Simulation summary

An Al atom (bonded to 5 O at 1.80 to 2.08 Å; 1.9 Å from the defect's centre; 2.9 Å into the amorphous Al2O3 from the interface at the Ga face (0001) of Al0.25Ga0.75N) at an O vacancy (charge 0; 3.0 Å into the amorphous Al2O3 from the interface at the Ga face (0001) of Al0.25Ga0.75N) in a stack of Al2O3 on (0001) Al0.25Ga0.75N was studied in r2SCAN ΔSCF on HSE06 geometries (remark: atoms' shifts narrowly missed their lab check; one small model of the interface; the glass has partly ordered; the frozen core made Al's shifts 12% off in test molecules; includes this model's interface dipole), where its Al 2p CLS vs. the mean BE in the defect-free Al0.25Ga0.75N interior equals -0.07 eV.
Within r2SCAN ΔSCF, the Al_N defect in w-AlN (charge +4, atom: Al with 4 N at 2.05 to 2.14 Å and 5 Al at 2.45 to 2.49 Å, part of the defect) (remark: such values missed their lab check, which had only other elements; metastable, as the same atoms form a lower defect) is found to have an Al 2p binding energy shift with respect to the pristine bulk of 3.14 eV, an Al 2p BE shift due to initial-state effects, relative to the perfect lattice of 3.82 eV and a final-state contribution to the Al 2p core-level shift relative to the perfect crystal of -0.68 eV.
Within PBEsol ΔSCF on HSE06 geometries, an Al atom (bonded to 5 O at 1.74 to 1.90 Å; 2.5 Å from the defect's centre; 4.8 Å into the amorphous Al2O3 from the interface) at an O vacancy (charge +2; 3.7 Å into the amorphous Al2O3 from the interface) in a stack of amorphous Al2O3/amorphous SiO2 heterostructure (remark: atoms' shifts narrowly missed their lab check; one small model of the interface; includes a wider rearrangement of the stack; the frozen core made Al's shifts 12% off in test molecules) is found to have a defect-induced shift in the Al 2p binding energy of the same atom of 1.65 eV, a ΔEB^initial(Al 2p) vs. the same atom without the defect of 1.74 eV and an Al 2p chemical shift due to final-state effects, relative to the same atom in the defect-free system of -0.09 eV.